{"formula": "bare TiN(100) surface", "case": "reaction [C4H9S]* + TiBr4 → Br* + [C4H9S]TiBr3 at a full inhibitor layer of butanethiol (bound by BuSH → C4H9S* + ½ H2; 5.6 per nm²), less one molecule per cell,, 1.78 nm² cell, gas at 10 Pa", "xc": "transition-state theory on optB88-vdW//r²SCAN+rVV10", "remark": "not checked against measurements; from a constrained structure, not a true saddle; the reference layer relaxed to a lower form; with estimated vibrations", "log10 of the rate constant of the reaction from the adsorbed state in s⁻¹ (400 °C)": -3.7}
{"formula": "amino-functionalized HfO2(001) (monoclinic phase, μ-NH2 coverage 3.8/nm², μ-OH coverage 3.8/nm²)", "case": "reaction MoO2Cl2 → MoO2Cl(H)* + Cl* (addition of the surface's O-H to its oxo ligand, with what it took from the surface in brackets, in which further bonds part too), 1.06 nm² cell, gas at 10 Pa", "xc": "transition-state theory on optB88-vdW//r²SCAN+rVV10", "remark": "r2SCAN+rVV10 missed its lab check on sticking probabilities; a lower path may exist; the saddle may be that of another motion; the slab has a lower form; with estimated vibrations", "log10 of the rate constant of the reaction from the adsorbed state in s⁻¹ (250 °C)": 2.6}
{"formula": "W(110) (clean surface)", "case": "reaction SiH3(NiPr2) → SiH2(NiPr2)* + H* (SiH3(NiPr2) = (diisopropylamino)silane) at a full inhibitor layer of aniline (bound by aniline → C6H6N* + ½ H2; 2.7 per nm²), less one molecule per cell,, 1.48 nm² cell, gas at 10 Pa", "xc": "transition-state theory on rev-vdW-DF2//r²SCAN+rVV10", "remark": "not checked against measurements; with estimated vibrations", "log10 of the rate constant of the reaction from the adsorbed state in s⁻¹ (250 °C)": 11.5}
{"formula": "Ru(0001) (clean surface)", "case": "reaction [C6H15O3Si]* + HfCp2Me2 → Me* + [C6H15O3Si]Hf(C5H5)2Me* (HfCp2Me2 = bis(cyclopentadienyl)dimethylhafnium) at a full inhibitor layer of trimethoxy(propyl)silane (bound by Si(nPr)(OMe)3 → SiC6H15O3* + ½ H2; 1.9 per nm²), less one molecule per cell,, 1.57 nm² cell, gas at 10 Pa", "xc": "transition-state theory on optB88-vdW//r²SCAN+rVV10", "remark": "not checked against measurements; from a constrained structure, not a true saddle; with estimated vibrations", "log10 of the rate constant of the reaction from the adsorbed state in s⁻¹ (250 °C)": -0.7}
{"formula": "bare Cu(111)", "case": "reaction [C4H9S]* + SiH3(NSi2H6) → NSi2H6* + [C4H9S]SiH3 at a full inhibitor layer of butanethiol (bound by BuSH → C4H9S* + ½ H2; 6.1 per nm²), less one molecule per cell,, 1.48 nm² cell, gas at 10 Pa", "xc": "transition-state theory on rev-vdW-DF2//r²SCAN+rVV10", "remark": "not checked against measurements; an unconfirmed saddle; other bonds change too; with estimated vibrations", "log10 of the rate constant of the reaction from the adsorbed state in s⁻¹ (250 °C)": -11.9}
{"formula": "amorphous MoO3 with 4.1 OH per nm² (a model of molybdenum's native oxide)", "case": "reaction O-H* + MoO2Cl2 → O-MoO2Cl* + HCl at a full inhibitor layer of ethanol (bound by EtOH + OH* → C2H5O* + H2O; 3.4 per nm²), less one molecule per cell,, 1.46 nm² cell, gas at 10 Pa", "xc": "transition-state theory on ωB97M-V//r²SCAN+rVV10", "remark": "not checked against measurements; from a constrained structure, not a true saddle; one patch of a glass that a learned potential made; with estimated vibrations", "log10 of the rate constant of the reaction from the adsorbed state in s⁻¹ (400 °C)": 6.2}
{"formula": "bare TiC(100) surface", "case": "reaction [C4H9S]* + Ru(tmm)(CO)3 → [C4H9S]Ru(tmm)(CO)2* + CO (Ru(tmm)(CO)3 = tricarbonyl(trimethylenemethane)ruthenium) at a full inhibitor layer of butanethiol (bound by BuSH → C4H9S* + H*; 2.5 per nm²), 1.21 nm² cell, gas at 10 Pa", "xc": "transition-state theory on rev-vdW-DF2//r²SCAN+rVV10", "remark": "not checked against measurements; a spectator ligand has slipped on or left its metal; from a constrained structure, not a true saddle; with estimated vibrations", "log10 of the rate constant of the reaction from the adsorbed state in s⁻¹ (250 °C)": -7.5}
{"formula": "4H-SiC(0001), with one H on each top Si atom", "case": "reaction Si-H* + Hf(NEtMe)4 → Si-NEtMe* + HfH(NEtMe)3 (Hf(NEtMe)4 = tetrakis(ethylmethylamido)hafnium), 1.56 nm² cell, gas at 10 Pa", "xc": "transition-state theory on HSE06-D3(BJ)//r²SCAN+rVV10", "remark": "r2SCAN+rVV10 missed its lab check on sticking probabilities; a lower path may exist; on the hexagonally stacked one of this polytype's two terraces; with estimated vibrations", "log10 of the rate constant of the reaction from the adsorbed state in s⁻¹ (250 °C)": -14.3}
{"formula": "hydroxylated m-ZrO2(-111) with 4.5 × 10¹⁴ bridging OH/cm²", "case": "reaction Ru(acac)2(CO)2 → RuC12H14O6* (in which its C bonds to the surface's O; Ru(acac)2(CO)2 = bis(acetylacetonato)dicarbonylruthenium), 1.33 nm² cell, gas at 10 Pa", "xc": "transition-state theory on HSE06-D3(BJ)//r²SCAN+rVV10", "remark": "r2SCAN+rVV10 missed its lab check on sticking probabilities; crowded by its periodic images; includes a rearrangement of the surface; the adsorbed molecule has a nearly broken bond; the saddle may be that of another motion; with estimated vibrations", "log10 of the rate constant of the reaction from the adsorbed state in s⁻¹ (250 °C)": -11.7}
{"formula": "disordered RuO2 layer on Ru(0001), with 3.8 OH per nm² (a model of ruthenium's native oxide)", "case": "reaction Ru(EtCp)2 → C14H17Ru* + H* (by C-H scission; Ru(EtCp)2 = bis(ethylcyclopentadienyl)ruthenium) at a full inhibitor layer of bis(dimethylamino)dimethylsilane (bound by SiMe2(NMe2)2 + H* → SiC4H12N* + C2H7N; 1.9 per nm²), less one molecule per cell,, 1.57 nm² cell, gas at 10 Pa", "xc": "transition-state theory on optB88-vdW//r²SCAN+rVV10", "remark": "not checked against measurements; an unconfirmed saddle; its electronic state is in doubt; one patch of a glass that a learned potential made; with estimated vibrations", "log10 of the rate constant of the reaction from the adsorbed state in s⁻¹ (250 °C)": 1.2}
{"formula": "SiO2(101) (α-cristobalite, 4.9 surface Cl/nm²)", "case": "reaction MoOCl4 → MoOCl4* (with its Mo=O added across a bond of the surface's Si, which opens), 1.63 nm² cell, gas at 10 Pa", "xc": "transition-state theory on optB88-vdW//r²SCAN+rVV10", "remark": "r2SCAN+rVV10 missed its lab check on sticking probabilities; with estimated vibrations", "log10 of the rate constant of the reaction from the adsorbed state in s⁻¹ (250 °C)": -9.6}
{"formula": "Si0.5Ge0.5(100)-(2×1):Cl (1 Cl per dimer atom)", "case": "reaction Cl* + PH2(tBu) → H* + PH(tBu)Cl (PH2(tBu) = (tert-butyl)phosphine), 1.22 nm² cell, gas at 10 Pa", "xc": "transition-state theory on rev-vdW-DF2//r²SCAN+rVV10", "remark": "this method missed its lab check on sticking probabilities; a lower path may exist; a lower, reacted state exists; one random arrangement of the alloy; with estimated vibrations", "log10 of the rate constant of the reaction from the adsorbed state in s⁻¹ (250 °C)": -5.2}
{"formula": "Mo(110) (clean surface)", "case": "reaction MoO2Cl2 → MoO2Cl* + Cl* at a full inhibitor layer of pinacolborane (bound by HBpin → BC6H12O2* + ½ H2; 2.6 per nm²), 1.54 nm² cell, gas at 10 Pa", "xc": "transition-state theory on optB88-vdW//r²SCAN+rVV10", "remark": "not checked against measurements; from a constrained structure, not a true saddle; its electronic state is in doubt; the adsorbed precursor is ionized, so this holds only at about one per cell; the top may be a constrained point on the way into the layer; with estimated vibrations", "log10 of the rate constant of the reaction from the adsorbed state in s⁻¹ (400 °C)": 0.9}
{"formula": "(0001)-oriented wurtzite ZnO with a hydroxyl-terminated surface carrying 5.6 bridged OH groups/nm²", "case": "reaction [C6H6N]* + HfCl4 → Cl* + [C6H6N]HfCl3 at a full inhibitor layer of aniline (bound by aniline + OH* → C6H6N* + H2O; 4.9 per nm²), less one molecule per cell,, 1.44 nm² cell, gas at 10 Pa", "xc": "transition-state theory on HSE06-D3(BJ)//r²SCAN+rVV10", "remark": "not checked against measurements; from a constrained structure, not a true saddle; the constraint may raise the top; the polar slab has an unscreened field; with estimated vibrations", "log10 of the rate constant of the reaction from the adsorbed state in s⁻¹ (250 °C)": 1.0}
{"formula": "GaN(0001), with OH on three in four of the top Ga atoms and H2O on the rest", "case": "reaction MoCl5 → MoCl5* (in which the surface's O-H bond parts), 1.05 nm² cell, gas at 10 Pa", "xc": "transition-state theory on rev-vdW-DF2//r²SCAN+rVV10", "remark": "this method missed its lab check on sticking probabilities; a lower, reacted state exists; from a constrained structure, not a true saddle; includes a surface proton's move; the polar slab has an unscreened field; the slab has a lower form; with estimated vibrations", "log10 of the rate constant of the reaction from the adsorbed state in s⁻¹ (250 °C)": 0.4}
{"formula": "bare β-Mo2N(001)", "case": "reaction SiMe3(NMe2) → SiMe3* + NMe2* (SiMe3(NMe2) = (dimethylamino)trimethylsilane), 1.44 nm² cell, gas at 10 Pa", "xc": "transition-state theory on rev-vdW-DF2//r²SCAN+rVV10", "remark": "this method missed its lab check on sticking probabilities; its electronic state is in doubt; r2SCAN+rVV10's magnetism here may be an artefact; the path was followed in a higher electronic state; the slab has a lower form; with estimated vibrations", "log10 of the rate constant of the reaction from the adsorbed state in s⁻¹ (250 °C)": 3.7}
{"formula": "H-covered Co(0001) (1 ML, fcc sites)", "case": "reaction Ru(EtCp)2 → Ru(EtCp)* + EtCp* (Ru(EtCp)2 = bis(ethylcyclopentadienyl)ruthenium), 0.84 nm² cell, gas at 10 Pa", "xc": "transition-state theory on optB88-vdW//r²SCAN+rVV10", "remark": "r2SCAN+rVV10 missed its lab check on sticking probabilities; a higher saddle may lie on the way; an unconfirmed saddle; another reaction may be faster; crowded by its periodic images; with estimated vibrations", "log10 of the rate constant of the reaction from the adsorbed state in s⁻¹ (250 °C)": -8.0}
{"formula": "Ge(100)-(2×1):H with one H per dimer atom", "case": "reaction MoO2Cl2 → MoO2Cl* + Cl*, 1.28 nm² cell, gas at 10 Pa", "xc": "transition-state theory on optB88-vdW//r²SCAN+rVV10", "remark": "r2SCAN+rVV10 missed its lab check on sticking probabilities; a lower path may exist; with estimated vibrations", "log10 of the rate constant of the reaction from the adsorbed state in s⁻¹ (250 °C)": -2.6}
{"formula": "CoSi2(111) terminating in a Si-Co-Si sandwich layer, without adsorbates", "case": "reaction MoO2Cl2 → MoO2Cl* + Cl* at a full inhibitor layer of (dimethylamino)trimethylsilane (bound by SiMe3(NMe2) → SiC5H14N* + H*; 2.7 per nm²), less one molecule per cell,, 1.10 nm² cell, gas at 10 Pa", "xc": "transition-state theory on rev-vdW-DF2//r²SCAN+rVV10", "remark": "not checked against measurements; from a constrained structure, not a true saddle; with estimated vibrations", "log10 of the rate constant of the reaction from the adsorbed state in s⁻¹ (400 °C)": 13.0, "log10 of the reverse rate constant in s⁻¹ (400 °C)": 9.8, "log10 of the forward rate per site in s⁻¹, ignoring the reverse reaction (400 °C)": 4.2}
{"formula": "Si(100)-(2×1), with one H on each dimer atom, carrying the product of Ru(PhEt)(Et-chd) → Ru(PhEt)* + Et-chd", "case": "reaction RuH(PhEt)* + H2 → RuH2(PhEt·H)*, 1.18 nm² cell, gas at 10 Pa", "xc": "transition-state theory on optB88-vdW//r²SCAN+rVV10", "remark": "not checked against measurements; a lower path may exist; the precursor's own reaction is doubtful; with estimated vibrations", "log10 of the rate constant of the reaction from the adsorbed state in s⁻¹ (250 °C)": 0.4}
{"formula": "bare NiSi(010) slab cut from the Pnma cell with b as its shortest edge", "case": "reaction Hf(NMe2)4 → C8H23HfN4* + H* (by C-H scission; Hf(NMe2)4 = tetrakis(dimethylamido)hafnium) at a full inhibitor layer of aniline (bound by aniline → C6H6N* + H*; 2.7 per nm²), less one molecule per cell,, 1.13 nm² cell, gas at 10 Pa", "xc": "transition-state theory on rev-vdW-DF2//r²SCAN+rVV10", "remark": "not checked against measurements; an unconfirmed saddle; the slab has a lower form; with estimated vibrations", "log10 of the rate constant of the reaction from the adsorbed state in s⁻¹ (250 °C)": -5.1}
{"formula": "non-crystalline Si3N4 with 4.3 surface NH2 and 4.3 surface NH per square nanometer", "case": "reaction N-H* + MoCp2H2 → N-MoH2(C5H5)* + CpH (MoCp2H2 = bis(cyclopentadienyl)dihydridomolybdenum) at a full inhibitor layer of acetic acid (bound by AcOH + NH2* → C2H3O2* + NH3; 4.3 per nm²), 1.16 nm² cell, gas at 10 Pa", "xc": "transition-state theory on rev-vdW-DF2//r²SCAN+rVV10", "remark": "not checked against measurements; from a constrained structure, not a true saddle; its edge-sharing tetrahedra may be unusually reactive; one patch of a glass that a learned potential made; the slab has a lower form; with estimated vibrations", "log10 of the rate constant of the reaction from the adsorbed state in s⁻¹ (250 °C)": -19.3}
{"formula": "wurtzite CoO(0001) with 5.7 bridging OH per nm² (a model of native cobalt oxide)", "case": "reaction MoO2Cl2 → MoO2Cl* + Cl* at a full inhibitor layer of 3-hexyne (bound by hexyne + H* → C6H11*; 2.8 per nm²), 1.40 nm² cell, gas at 10 Pa", "xc": "transition-state theory on optB88-vdW//r²SCAN+rVV10", "remark": "not checked against measurements; from a constrained structure, not a true saddle; the top may be a constrained point on the way into the layer; this method nearly closes the oxide's gap; with estimated vibrations", "log10 of the rate constant of the reaction from the adsorbed state in s⁻¹ (400 °C)": 1.7}
{"formula": "bare cubic TaN(100), distorted", "case": "reaction Ru(dmbd)(CO)3 → Ru(dmbd)(CO)2* + CO* (Ru(dmbd)(CO)3 = tricarbonyl(2,3-dimethylbutadiene)ruthenium), 1.54 nm² cell, gas at 10 Pa", "xc": "transition-state theory on rev-vdW-DF2//r²SCAN+rVV10", "remark": "this method missed its lab check on sticking probabilities; a lower path may exist; a structure isn't fully relaxed; an unconfirmed saddle; includes a rearrangement of the surface; its electronic state is in doubt; the adsorbed molecule has a nearly broken bond; the ideal slab's distortion is peculiar to this cell; with estimated vibrations", "log10 of the rate constant of the reaction from the adsorbed state in s⁻¹ (250 °C)": 7.8}